At the PET-OMAD-S (machine-learned potential) level, CaIrPb2 in Cmcm (+2% biaxial strain in the (001) plane) shows a strain-induced change in total energy of 3.769 meV/atom and an avg. in-plane stress (+ = tension) of 1.188 GPa.
According to SevenNet-0 (machine-learned potential), O1 Sc4 Zr1 in C2/c (+4.5% strain applied along the [100] axis) has a strain-induced change in total energy of -2.066 meV/atom and a uniaxial stress σ (positive in tension) of -1.021 GPa.
At the PET-OMAD-S (machine-learned potential) level, Ag2 Pt6 Zn1 in Fmmm ((001) in-plane biaxial strain of +1.2%) shows a strain-induced change in total energy of 3.290 meV/atom and an avg. in-plane stress (+ = tension) of 2.767 GPa.
At the MEAM (force field) level, Al2 Fe3 in Fdd2 ((010) in-plane biaxial strain of -1.6%) shows a strain-induced change in total energy of 4.933 meV/atom and an avg. in-plane stress (+ = tension) of -3.975 GPa.
According to PET-OMAD-S (machine-learned potential), Cu1 La1 S3 Sr1 in Cmcm (+1.6% [010] uniaxial strain, lateral dimensions fixed) has a strain-induced change in total energy of 1.094 meV/atom and a uniaxial stress σ (positive in tension) of 0.968 GPa.
According to DFT (r2SCAN), Fe4 Si3 Ti1 in P4/mmm ((001) in-plane biaxial strain of +2%) has a strain-induced change in total energy of 14.13 meV/atom and an avg. in-plane stress (+ = tension) of 10.49 GPa.
At the CHGNet 0.3.0 (machine-learned potential) level, In2 Mg5 Pd1 in I4/mmm ((001) in-plane biaxial strain of +0.5%) shows a strain-induced change in total energy of 0.062 meV/atom and an avg. in-plane stress (+ = tension) of 0.094 GPa.
According to DFT (r2SCAN), N-Nb2O5 ((001) in-plane biaxial strain of -1.2%) has a strain-induced change in total energy of 5.145 meV/atom and an avg. in-plane stress (+ = tension) of -4.875 GPa.